LaYGa2O6 in R32 | PW91 | cell volume per atom: 11.9 Å^3/atom
KBa in Pm-3m | r2SCAN+D3(BJ) | cell volume per atom: 69.9 Å^3/atom